* RuRhNiAl$_{3}$ [P4mm, #99], point defect Cd$_\text{Al}$ (next to 6 Al, 4 Ni and 4 Ru), 1 in every 12 substituted: hybrid DFT (HSE06) density of states within about 0.4 eV of the Fermi level 0.213 states/eV per atom
* Ta$_{3}$Fe [Pm$\bar{3}$n, #223], point defect W$_\text{Ta}$, 1 in every 24 substituted: hybrid DFT (HSE06) density of states within about 0.4 eV of the Fermi level 0.483 states/eV per atom
* BaMg$_{2}$Au$_{2}$ [I4/mmm, #139], point defect Ag$_\text{Au}$, 1 in every 10 substituted: DFT (PBEsol) density of states within about 0.4 eV of the Fermi level 0.514 states/eV per atom
* Fe$_{4}$Al$_{3}$B$_{2}$ [P4/mmm, #123]: BLYP density of states within about 0.4 eV of the Fermi level 0.514 states/eV per atom
* Mg$_{2}$IrZn$_{2}$ [C2/c, #15]: DFT (r2SCAN) density of states within about 0.4 eV of the Fermi level 0.323 states/eV per atom
* CaCu4In [F-43m], neutral Ca-on-In antisite, 24-atom cell: DFT (PBEsol) density of states within about 0.4 eV of the Fermi level 0.377 states/eV per atom
* Sc$_{2}$Ir$_{5}$B$_{2}$Si [P4/mbm, #127], neutral point defect Sc$_\text{Ir}$ (4-fold site), simulation box of 40 atoms: r2SCAN+SOC density of states within about 0.4 eV of the Fermi level 0.265 states/eV per atom
* Hf2WAl3 [R-3m], Si substituting for Al, 1 in 12: r2SCAN+D3(BJ) density of states within about 0.4 eV of the Fermi level 0.543 states/eV per atom
* Ir$_{5}$Al [Cmmm, #65]: DFT-LDA density of states within about 0.4 eV of the Fermi level 0.868 states/eV per atom
* Mn6CN2 [P-31m]: DFT-LDA density of states within about 0.4 eV of the Fermi level 0.924 states/eV per atom, spin polarisation near the Fermi level 15.93 %, largest spin moment on one atom 1.928 μB
* In$_{4}$GaAlSb$_{6}$ [C2, #5], point defect Cd$_\text{In}$ (site 2 of 4), 1 in every 12 substituted: DFT (PBEsol) density of states within about 0.4 eV of the Fermi level 0.390 states/eV per atom
* Ta4NbMo3 [Pmmm]: hybrid DFT (HSE06) density of states within about 0.4 eV of the Fermi level 0.806 states/eV per atom
* NbFeNiGa [I-4m2]: MVS density of states within about 0.4 eV of the Fermi level 0.662 states/eV per atom
* Ta$_{9}$Re$_{2}$Si$_{16}$ [C2, #5], middle impurity pair: vdW-DF2 density of states within about 0.4 eV of the Fermi level 0.383 states/eV per atom
* Mg$_{4}$Ta$_{3}$TiN$_{8}$ [R$\bar{3}$m, #166]: hybrid DFT (HSE06) density of states within about 0.4 eV of the Fermi level 0.209 states/eV per atom
* Nb$_{3}$CN$_{2}$ [R32, #155], neutral point defect V$_\text{Nb}$ (site 1 of 2), simulation box of 48 atoms: hybrid DFT (HSE06) density of states within about 0.4 eV of the Fermi level 0.292 states/eV per atom
* SrLa2AlO [P4/mmm], neutral La vacancy, 30-atom cell: DFT (r2SCAN) density of states within about 0.4 eV of the Fermi level 0.506 states/eV per atom
* Hf3ZrO [R-3m]: r2SCAN+SOC density of states within about 0.4 eV of the Fermi level 0.682 states/eV per atom
* LaScMn6Rh6P8 [P-6m2]: DFT (r2SCAN) density of states within about 0.4 eV of the Fermi level 0.520 states/eV per atom, spin polarisation near the Fermi level -16.15 %, largest spin moment on one atom 2.600 μB
* orthorhombic platinum silicide: SCAN density of states within about 0.4 eV of the Fermi level 0.239 states/eV per atom
* Ti$_{2}$W$_{5}$C$_{3}$N$_{4}$ [P3m1, #156], point defect P$_\text{N}$ (site 2 of 4), dopant: P, 8.33%: hybrid DFT (HSE06) density of states within about 0.4 eV of the Fermi level 0.268 states/eV per atom
* TaMoS4 [R3m], neutral H interstitial, 24-atom cell: rev-vdW-DF2 density of states within about 0.4 eV of the Fermi level 0.247 states/eV per atom
* Ti$_{2}$NbSi$_{2}$ [P4/mbm, #127]: revTPSS density of states within about 0.4 eV of the Fermi level 0.506 states/eV per atom
* Hf$_{6}$TiC$_{5}$N$_{2}$ [Cm, #8], neutral point defect V$_\text{Hf}$ (site 4 of 6), simulation box of 42 atoms: r2SCAN+SOC density of states within about 0.4 eV of the Fermi level 0.235 states/eV per atom
* TiTaC [R3m, #160], neutral point defect V$_\text{Ti}$ (site 1 of 2), simulation box of 24 atoms: HSEsol density of states within about 0.4 eV of the Fermi level 0.372 states/eV per atom
* A15 V$_{3}$Pd, point defect Ag$_\text{Pd}$, 1 in every 8 substituted: hybrid DFT (HSE06) density of states within about 0.4 eV of the Fermi level 0.900 states/eV per atom
* Fe$_{12}$PtPd$_{3}$ [Im$\bar{3}$m, #229]: DFT (r2SCAN) density of states within about 0.4 eV of the Fermi level 0.876 states/eV per atom, spin polarisation near the Fermi level -73.14 %, largest spin moment on one atom 3.083 μB
* RuNi$_{4}$ [I4/m, #87]: AM05 density of states within about 0.4 eV of the Fermi level 1.624 states/eV per atom
* B2 cobalt monosilicide, point defect Au$_\text{Co}$, dopant: Au, 6.25%: DFT (PBEsol) density of states within about 0.4 eV of the Fermi level 0.729 states/eV per atom, spin polarisation near the Fermi level -26.45 %, net spin moment of the cell 5.713 μB, largest spin moment on one atom 0.539 μB
* Y$_{2}$Cu$_{3}$InGa$_{4}$ [P$\bar{4}$m2, #115], neutral point defect Cu$_\text{i}$, simulation box of 30 atoms: DFT (PBEsol) density of states within about 0.4 eV of the Fermi level 0.337 states/eV per atom
* FeRu$_{2}$Ni$_{2}$Cu [C2, #5]: rVV10 (remark: not the ground state) density of states within about 0.4 eV of the Fermi level 1.332 states/eV per atom, spin polarisation near the Fermi level 3.19 %, largest spin moment on one atom 1.596 μB
* InAl$_{8}$ [I4/mmm, #139]: WC (remark: doubtful) density of states within about 0.4 eV of the Fermi level 0.441 states/eV per atom